{"compound": "rutile SnO2", "system": "Va_O-Va_Sn, charge -2, atom: Sn with 5 O at 1.93 to 2.10 Å, 2.3 Å from the defect", "method": "PBEsol ΔSCF on r2SCAN geometries", "remark": "such values missed their lab check, which had only other elements", "core-level Sn 3d binding-energy shift (relative to the perfect crystal) [eV]": -0.41}
{"compound": "Si", "system": "Sn_Si-H_i, charge -1, atom: Sn with 4 Si at 2.56 to 2.70 Å, part of the defect", "method": "r2SCAN ΔSCF", "remark": "such values missed their lab check, which had only other elements; one k-point can split like atoms by about 0.3 eV", "core-level Sn 3d binding-energy shift (relative to Sn on Si's site at charge 0) [eV]": -0.71, "initial-state part of the Sn 3d shift (relative to Sn on Si's site at charge 0) [eV]": -0.62, "final-state (screening) part of the Sn 3d shift (relative to Sn on Si's site at charge 0) [eV]": -0.09}
{"compound": "monoclinic HfO2", "space_group": "#14", "system": "Sn_Hf-Sn_Hf, charge 0, atom: Sn with 7 O at 2.04 to 2.43 Å, part of the defect", "method": "PBEsol ΔSCF on r2SCAN geometries", "remark": "such values missed their lab check, which had only other elements", "core-level Sn 3d binding-energy shift (relative to Sn on Hf's site at charge 0) [eV]": 0.01}
{"compound": "alpha-quartz SiO2", "space_group": "P3221", "system": "C on Si's site next to Sn on Si's site, charge 0, atom: Sn with 4 O at 1.92 to 1.95 Å, part of the defect", "method": "HSE06 ΔSCF on r2SCAN geometries", "remark": "such values missed their lab check, which had only other elements", "core-level Sn 3d binding-energy shift (relative to Sn on Si's site at charge 0) [eV]": 0.17}